DFT results

With rMS-RPBEl, we obtain for PdAuNiSn2 in P3m1, No. 156 a V/N of 18.3 A^3/atom.